PBEsol predicts that FeCo6Pt (space group P4/mmm) (+1.5% biaxial strain in the (110) plane) has an atomic volume of 11.5 Å3/atom.
PBEsol gives Sn₄Ge₂Se₃Te₃ (space group No. 10) (under an applied pressure of 8 GPa) an atomic volume of 24.0 Å3/atom.
PET-OMAD-S (machine-learned potential) gives Ca₃SiS (space group No. 156) (under an applied pressure of 2 GPa) an atomic volume of 25.5 Å3/atom.
revPBE gives PdAg₃ (space group No. 65) an atomic volume of 17.8 Å3/atom.
PBE+D3(BJ) predicts that W₄S₅Te₃ (space group No. 156) (uniaxial [1-100] strain of +1%) has an atomic volume of 19.8 Å3/atom.
PET-OMat-S (machine-learned potential) gives Ir₂Pt₂GeSi₃ (space group No. 6) (+2% (001) biaxial strain) an atomic volume of 15.6 Å3/atom.
GFN1-xTB (tight binding) gives In₂PAs (space group No. 115) an atomic volume of 27.2 Å3/atom.
PET-MAD-S 1.6 (machine-learned potential) predicts that HfZrGe₂O₈ (space group No. 3) (+1% (100) biaxial strain) has an atomic volume of 12.3 Å3/atom.
PBE gives SiSn (space group No. 8) an atomic volume of 28.0 Å3/atom.
PBEsol predicts that MoNbN₂ (space group No. 123) has an atomic volume of 10.2 Å3/atom.
PET-OMat-S (machine-learned potential) gives MgZnO₂ (space group No. 6) (-0.5% (001) biaxial strain) an atomic volume of 9.9 Å3/atom.
MACE-MPA-0 (machine-learned potential) gives CoNiCu (space group No. 107) an atomic volume of 11.3 Å3/atom.